At the r²SCAN (VASP) level, scandium occupying the silicon site at a single Shockley fault with (3,1) stacking on the (0001) plane of SiC (P6_3mc, No. 186) (4H, Zhdanov sequence running toward the Si face, q = -1, with respect to the same defect at the bulk cubic site on the polar fault's low-energy side) (remark: not checked against measurements; uncertain by about 0.005 eV from the potential step across the fault) shows a site energy (0.9 Å from the fault's middle towards the anion face, in cubic stacking) of 0.223 eV, a site energy (1.6 Å from the fault's middle towards the cation face, in hexagonal stacking) of 0.162 eV, a site energy (3.5 Å from the fault's middle towards the anion face, in cubic stacking) of 0.027 eV, a site energy (4.1 Å from the fault's middle towards the cation face, in hexagonal stacking) of -0.045 eV and a site energy (14.2 Å from the fault's middle towards the cation face, in hexagonal stacking) of 0.259 eV.